First-principles data

Formula  Case  Functional  Remark  Result
wurtzite AlN with B on 16.7% of the cation sites  (0001) film at -3% biaxial strain, one quasi-random Al40B8N48 cell, single domain  GGA-PBEsol  not checked against measurements; linear only in small strains  stiffness tensor element c11 477 GPa; stiffness tensor element c12 194 GPa; stiffness tensor element c13 118 GPa; stiffness tensor element c33 339 GPa; stiffness tensor element c44 109 GPa
wurtzite-type Zn0.67Mg0.33O containing Y at 4.17% of cation sites and charge-balancing cation vacancies at 2.08% of cation sites  zero pressure, one Zn29Mg16Y2O48 SQS, single-domain state  r2SCAN+rVV10  not checked against measurements  stiffness tensor element c11 193 GPa; stiffness tensor element c12 119 GPa; stiffness tensor element c13 102 GPa; stiffness tensor element c33 163 GPa; stiffness tensor element c44 43 GPa
magnesium-doped HfO2 in the polar Pca2_1 phase, Mg on 3.12% of cation sites with compensating V_O on 1.56% of O sites  (111) layer strained biaxially by +3%, random alloy modelled by a single Hf31MgO63 SQS, no domain walls, long axis as 1 and polarization direction as 3, fluorite taken as the nonpolar reference  DFT-LDA  not checked against measurements  stiffness tensor element c11 285 GPa; stiffness tensor element c22 383 GPa; stiffness tensor element c33 388 GPa; stiffness tensor element c23 118 GPa; stiffness tensor element c13 81 GPa; stiffness tensor element c12 106 GPa
Sc,Ta-codoped polar orthorhombic HfO2 (Pca2₁) with 3.12% Sc and 3.12% Ta on the cation sites  at zero stress, single quasirandom Hf30ScTaO64 supercell without domain walls, tensor axes: 1 long axis, 3 along P (P = 0 in fluorite)  HSE  not checked against measurements  stiffness tensor element c11 374 GPa; stiffness tensor element c22 421 GPa; stiffness tensor element c33 413 GPa; stiffness tensor element c23 132 GPa; stiffness tensor element c13 104 GPa; stiffness tensor element c12 142 GPa